Calculated properties

| Formula | Space group | Case | Theory | Remark | Defect formation enthalpy ΔHf [eV] |
|---|---|---|---|---|---|
| Sr14CaMg | P4/mmm | neutral Mg on the Sr site (Mg_Sr) (site 3 of 5), 32-atom cell, chemical potentials of the pure elements | HSE06 | doubtful: it includes the strain energy of another functional's geometry | 0.1 |